Calculated properties

a mean-field microkinetic model on r2SCAN+rVV10//rev-vdW-DF2 (worse than guessing on published processes) predicts that (MeCp)Ir(COD)-based thermal ALD of Ir on the Ir(211) substrate with H2 as the counter-reactant (doses: 10 Pa for 2 s then 100 Pa for 10 s, with 5 s purges, cod: 1,5-cyclooctadiene) (remark: this model missed its lab check; every site acts as a step edge in the model; the precursor already loosens a ligand as it lands; the model has no sink for the precursor's carbon, so any that stays limits growth; no growth of Ir, with solid C favoured; that may be false, as this functional puts deposition too far uphill; the cycles swing, perhaps falsely, and their mean is taken) has a net Ir loading per cycle at T = 400 °C of 0.045 atoms/nm².